film of V₅Si₃ on Si(110) by r2SCAN meta-GGA -> interface energy 1.62 J m⁻²